Calculated properties

G0W0@ωB97X-D3(BJ)//ωB97X-D3(BJ) gives gaseous CH2ClCH2Cl (name: 1,2-dichloroethane) (remark: not checked against measurements) a binding energy of occupied level 9 (counted from the highest, with levels of like energy grouped) of 21.0 eV, a binding energy of occupied level 10 (counted from the highest, with levels of like energy grouped) of 23.2 eV, a binding energy of occupied level 11 (counted from the highest, with levels of like energy grouped) of 25.8 eV and a binding energy of occupied level 12 (counted from the highest, with levels of like energy grouped) of 27.7 eV.